First-principles data

HoIrSi3 (I4mm) by DFT (r2SCAN) => states at the Fermi level 0.24 per eV per atom
TiRhCu (C2/c) by DFT (r2SCAN) => states at the Fermi level 0.43 per eV per atom
Nb4CoNi (I422) by DFT (r2SCAN) => states at the Fermi level 0.99 per eV per atom
antiperovskite Ni3InN by DFT (r2SCAN) => states at the Fermi level 0.30 per eV per atom